Crystal	Case	Method	Remark	Result
clean Ti(0001)	ordered monolayer of the amine C18H39N (R-NH2 → RNH2*, R = octadecyl), coverage 4.49 molecules nm⁻², 1 per surface cell	optB88-vdW on rev-vdW-DF2 geometries	this kind of calculation missed its lab check; r2SCAN+rVV10's magnetism here may be an artefact; such changes were mostly too negative; noisy by about 0.05 eV; without spin, though the layer may be magnetic	work function change upon coating -2.72 eV
Zr(C2H5)F3(ads) → ZrF3(ads) + C2H5(ads) on Al-terminated ZrAl3-type ZrAl3(110)	-	RPBE//rev-vdW-DF2	this method puts whole depositions too far uphill	energy change of the surface reaction, each species adsorbed on its own 0.19 eV